DFT results

H4NiO2BrCl (No. 8) by GGA-PBE => average distance from the Ni site to its 2 nearest neighbors 2.061 angstrom